amorphous HfO2 with 6.7 OH per nm², carrying the product of Mo(cht)(CO)3 → Mo(cht)(CO)2* + CO, reaction Mo(cht)(CO)2* + H2 → MoH(cht)(CO)2* + H* (with that H on an atom that held the fragment, with further changes of bonds), 1.19 nm² cell, gas at 10 Pa | transition-state theory on r²SCAN+rVV10 (remark: not checked against measurements; one patch of a glass that a learned potential made; other bonds change too; the precursor's own reaction is doubtful; the reference surface relaxed to a lower form; the saddle may be that of another motion; the surface rearranged as it relaxed; with estimated vibrations) | log10 of the attempt frequency for reaction from the adsorbed state in s⁻¹ at 250 °C 11.4 | lg(k/s⁻¹) for the reaction starting from the adsorbed state, 250 °C 2.2
bare tungsten(110), reaction [C4H9S]* + Zr(NMe2)4 → NMe2* + [C4H9S]Zr(NMe2)3 (Zr(NMe2)4 = tetrakis(dimethylamido)zirconium) at a full inhibitor layer of butanethiol (bound by BuSH → C4H9S* + ½ H2; 6.1 per nm²), less one molecule per cell,, 1.48 nm² supercell, gas pressure 10 Pa | transition-state theory on r²SCAN+rVV10 (remark: not checked against measurements; from a constrained structure, not a true saddle; the reference layer relaxed to a lower form; with estimated vibrations) | log10 of the attempt frequency for reaction from the adsorbed state in s⁻¹ at 250 °C 8.0 | lg(k/s⁻¹) for the reaction starting from the adsorbed state, 250 °C -39.0
clean TiN (100) facet, reaction Y(MeCp)3 → C18H20Y* + H* (by C-H scission, with the H going to the surface's N; Y(MeCp)3 = tris(methylcyclopentadienyl)yttrium), 1.16 nm² supercell, gas pressure 10 Pa | transition-state theory on r²SCAN+rVV10 (remark: this method missed its lab check on sticking probabilities; with estimated vibrations) | log10 of the attempt frequency for reaction from the adsorbed state in s⁻¹ at 250 °C 11.7 | lg(k/s⁻¹) for the reaction starting from the adsorbed state, 250 °C 1.9
bare copper(111), reaction [C9H16N2]* + Ru(tmm)(CO)3 → [C9H16N2]Ru(tmm)(CO)2* + CO (Ru(tmm)(CO)3 = tricarbonyl(trimethylenemethane)ruthenium) at a full inhibitor layer of 1,3-diisopropylimidazol-2-ylidene (bound by IiPr → IiPr*; 1.3 per nm²), 1.48 nm² supercell, gas pressure 10 Pa | transition-state theory on r²SCAN+rVV10 (remark: not checked against measurements; from a constrained structure, not a true saddle; with estimated vibrations) | log10 of the attempt frequency for reaction from the adsorbed state in s⁻¹ at 250 °C 12.6 | lg(k/s⁻¹) for the reaction starting from the adsorbed state, 250 °C -24.9
bare ruthenium(0001), reaction Hf(MeCp)2Me2 → Hf(MeCp)Me2* + MeCp* (Hf(MeCp)2Me2 = dimethylbis(methylcyclopentadienyl)hafnium) at a full inhibitor layer of butanethiol (bound by BuSH → C4H9S* + ½ H2; 5.7 per nm²), 1.57 nm² supercell, gas pressure 10 Pa | transition-state theory on r²SCAN+rVV10 (remark: not checked against measurements; a surface atom is drawn up, over an unknown barrier; from a constrained structure, not a true saddle; the top may be a constrained point on the way into the layer; with estimated vibrations) | log10 of the attempt frequency for reaction from the adsorbed state in s⁻¹ at 250 °C 11.2 | lg(k/s⁻¹) for the reaction starting from the adsorbed state, 250 °C -58.8